Calculated properties

Within GGA-PBEsol, the band of the O-H stretch of OH bonded to Hf (the 2nd highest in wavenumber of 3 such; one mode per cell) at the reacting site before the step Hf-O-H* + TiCl4 → Hf-O-TiCl3* + HCl (earlier: HfCl4 binds at O-H and loses Cl as HCl, then H2O replaces the grafted group's Cl with OH, releasing HCl (three times)) on α-cristobalite SiO2(101) with a single-silanol density of 4.9 nm⁻² (slab model with a cell area of 1.6 nm²) is found to have a d_avg of the bonds involved in the stretching mode of 0.969 Å.
Within rev-vdW-DF2, H2O on Ru(0001) with 2.9 TMM nm⁻² preadsorbed (1.02 nm² cell, tmm: trimethylenemethane) (remark: this method missed its lab check on clean surfaces; it binds differently on the clean surface) is found to have an adsorption energy penalty vs. the clean surface (positive = weaker binding) of 0.43 eV.
Within r²SCAN+rVV10, the ligand transfer Cl* + H(Me2amd) → Me2amd* + HCl (Me2amd = N,N'-dimethylacetamidinate), which hands Me2amd to the added Co atom (originally bonded to 4 Cl) on CoCl2(10-14) with an extra CoCl2 formula unit (in-plane supercell area: 1.49 nm2) is found to have a ZPE(TS) − ZPE(adsorbed state) of -0.19 eV, a zero-point energy correction to the transition-state energy, relative to the separated reactants of -0.10 eV, a ZPVE correction to the adsorption energy before reaction of 0.09 eV and a change in zero-point energy from the separated reactants to the separated products of -0.12 eV.
Within G0W0@ωB97X-D3(BJ)//ωB97X-D3(BJ), gaseous TaHF3 (name: trifluorohydridotantalum) (remark: not checked against measurements) is found to have an electron binding energy of occupied level 1, numbered downward from the highest with degenerate levels taken together of 8.3 eV, an electron binding energy of occupied level 2, numbered downward from the highest with degenerate levels taken together of 12.3 eV, an electron binding energy of occupied level 3, numbered downward from the highest with degenerate levels taken together of 12.5 eV, an electron binding energy of occupied level 4, numbered downward from the highest with degenerate levels taken together of 15.4 eV, an electron binding energy of occupied level 5, numbered downward from the highest with degenerate levels taken together of 15.7 eV and an electron binding energy of occupied level 6, numbered downward from the highest with degenerate levels taken together of 16.3 eV.
Within ωB97M-V//r²SCAN+rVV10, MoCl5 on unpassivated GaAs(110) (adsorbed as the whole molecule, 0.74 per square nanometre) (remark: the same calculation in r2SCAN+rVV10 missed its lab check; partly dissociated, with a bond stretched by over 18%) is found to have an adsorption energy, negative when adsorption is favourable of -2.56 eV.
Bi on Si's site in Si2N2O [Cmc21] (charge 0, spin 1/2, about C1 symmetry, nucleus: Si with 1 O at 1.61 Å and 3 N at 1.68 to 1.75 Å, 4.83 Å from the atom with the most spin) was studied in HSE (remark: the isotropic part lacks core polarization), where its eigenvalue of A(²⁹Si) closest to zero equals 4.42 MHz, its middle principal silicon-29 HFC value by magnitude equals 8.14 MHz and its largest-magnitude principal value of the ²⁹Si hyperfine tensor equals 8.58 MHz.
A surface Ta atom (bonded to 5 N, and to Ru of the adsorbate; level with the adsorbate-free surface's top heavy atom) beside intact adsorbed Ru(EtCp)2 on clean, distorted cubic TaN(100) surface (0.65 nm⁻² coverage) was studied in r²SCAN ΔSCF on r²SCAN+rVV10 geometries (remark: its lab check passed, but had no case like this; the thin slab distorts; the surface is metastable, as it has a lower form; a lower magnetic state wasn't used; partly dissociated, with a bond stretched by over 18%; the slab is probably too thin, so it may be 0.4 eV off; a bond of the surface opens), where its EB(Ta 4f7/2) − EB(substrate Ta 4f7/2) equals -0.07 eV, its initial-state Ta 4f7/2 chemical shift referenced to the substrate signal equals -0.48 eV and its final-state relaxation term in BE(Ta 4f7/2) − BE(substrate Ta 4f7/2) equals 0.41 eV.
A surface O atom (bonded to H and 2 La, and to In of the adsorbate; donating an H bond to O; 0.2 Å above the adsorbate-free surface's top heavy atom) beside the adsorbed product of the step O-H* + InMe3 → O-InMe2* + CH4 on hydroxylated hexagonal La2O3(0001), with 10.0 OH per nm² (coverage 0.83 per nm²) was studied in PBEsol ΔSCF on r²SCAN+rVV10 geometries (remark: its lab check passed, but had no case like this; one of several forms of this termination; the surface is metastable, as it has a lower form; the substrate's O line converged slowly; the product may have lower forms; a little less sure, as it converged slowly), where its EB(O 1s) − EB(substrate O 1s) equals 2.10 eV.
Within RPBE on r²SCAN geometries, a substitutional Ni dopant in hexagonal Ti [P63/mmc] (remark: not checked against measurements) is found to have a solution energy of Ni relative to bulk Ni of -0.08 eV.
a Ge vacancy near the interface of GeO2 on Ge(001) (8.4 Å into the Ge from interface 2, at a site bonded to 4 Ge) was studied in HSE (remark: one site in one model; not converged with the cell's size; this method missed its lab check), where its unrelaxed charge transition level (-2 → -3, initial-state geometry) with respect to the valence band top of Ge equals 0.73 eV, its Franck-Condon relaxation energy in charge state -3 after the vertical transition from -2 equals 0.09 eV, its unrelaxed charge transition level (-3 → -2, initial-state geometry) with respect to the valence band top of Ge equals 0.58 eV, its Franck-Condon relaxation energy in charge state -2 after the vertical transition from -3 equals 0.06 eV and its total mass-weighted displacement, -2/-3 equals 2.0 amu^½ Å.
V_Ga close to the coherent Al0.5Ga0.5N/GaN(0001) heterointerface, Al0.5Ga0.5N strained to GaN (4.1 Å into the Al0.5Ga0.5N from interface 1, the Ga face, (0001), of GaN against Al0.5Ga0.5N, at a site bonded to 4 N, Fermi level at the VBM of GaN, against α-Ga) was studied in HISS (remark: one site in one model; the defect moves or rebonds away from this site; not converged with the cell's size; a hybrid's energy for a metal is a doubtful reference; not checked against measurements), where its ΔHf (q = +4) equals 4.69 eV.
Within r²SCAN on HSE06 geometries, N on B's site in BN [F-43m] (charge +1, spin 1/2, about C3v symmetry, nucleus: B with 4 N at 1.51 to 1.57 Å, 1.51 Å from the atom with the most spin, mean of 3 alike) (remark: in a test radical the isotropic part was over 25% off the all-electron value) is found to have an isotropic hyperfine parameter a for ¹¹B of -19.2 MHz and a ¹¹B anisotropic hyperfine constant b (A∥ = a + 2b) of 2.41 MHz.
the reaction 3 Ni(EtCp)2(g) + 11/2 AlCl3(g) → Ni3Al(s) + 9/2 AlCl(g) + 21 C2H2(g) + 12 HCl(g) was studied in RPBE//rev-vdW-DF2 (remark: this method missed its lab check, putting depositions too far uphill), where its ΔE_elec of reaction equals 59.99 eV, its reaction free energy at 200 °C with each gas at 1 bar equals 35.24 eV, its reaction free energy at 300 °C with each gas at 1 bar equals 30.77 eV and its reaction free energy at 400 °C with each gas at 1 bar equals 26.27 eV.
the reaction CoCl2* + Si* → CoCl* + SiCl* on Si-terminated CoSi2(111) precovered with 16.1 Si per nm² (1.12 nm² cell) was studied in r²SCAN+rVV10//rev-vdW-DF2 (remark: the same calculation in rev-vdW-DF2 missed its lab check on clean surfaces' barriers; the barrier may be too low, as DFT didn't follow the whole path; DFT didn't follow the whole path), where its reverse barrier height, Eb,rev, from products at infinite separation on the surface equals 0.50 eV.
The reaction O-H* + SiH3(NiPr2) → O-SiH3* + HNiPr2 (first ligand exchange) on hydroxylated monoclinic ZrO2(-111), with 2.3 terminal OH, 2.3 bridging OH and 2.3 H2O per nm² (1.33 nm² cell) was studied in HSE06-D3(BJ)//r²SCAN+rVV10 (remark: not checked against measurements; other bonds change too), where its E_ads before reaction (negative = bound) equals -1.42 eV, its reaction energy from separated reactants to separated products equals -0.69 eV, its E(adsorbed products) − E(separated reactants), before desorption equals -1.73 eV and its energy needed to release the adsorbed product into the gas phase equals 1.04 eV.
The recoil ejection of F from the surface of initially bare Al(111), then modified (added F: 10.9 per nm²) (kick along the outward normal to the F atom, which has 1 F-Al bond to the surface and is outermost, 0.83 nm² cell at 0 K, one trajectory after a recoil of 8.906 eV) was studied in r²SCAN molecular dynamics, where its surface-normal KE of F (t = 5.88 fs) equals 7.10 eV, its surface-normal KE of F (t = 12.74 fs) equals 4.89 eV, its surface-normal KE of F (t = 19.54 fs) equals 3.49 eV, its surface-normal KE of F (t = 29.22 fs) equals 2.52 eV, its surface-normal KE of F (t = 40.29 fs) equals 2.04 eV and its surface-normal KE of F (t = 50.22 fs) equals 1.86 eV.